Calculated properties

1. monoclinic HfO$_{2}$, Mg-Ba pair (Mg$_{Hf}$–Ba$_{Hf}$): DFT-r2SCAN metastable transition level above valence band (-3/-4) 1.95 eV